BEEF-vdW predicts that Y5In3 (space group C2/c) (remark: doubtful: the average over energy may be far from the value at the Fermi level itself, and can even change the other way) has a D(E) averaged from about 0.4 eV below to about 0.4 eV above EF of 1.050 states/eV per atom. r²SCAN+SOC gives Pt on the Ag site (11-fold site) in Au2Ag7 (space group P-62m) (1 of 21 replaced) (remark: doubtful: it includes the strain energy of another functional's geometry) an energy of substitution of -0.04 eV. HSE06 predicts that BaTa2Se5S (space group Cm) has an average distance between each S atom and its closest neighbour of 2.530 Å and an average distance between each Se atom and its closest neighbour of 2.424 Å. HSE06 predicts that a neutral Pt-site vacancy (next to 8 Al, 1 Ni, 4 Pt and 1 Ru) in RuPt2Ni2Al5 (space group P4mm) (supercell size: 40 atoms) has a D(E) averaged from about 0.4 eV below to about 0.4 eV above EF of 0.294 states/eV per atom.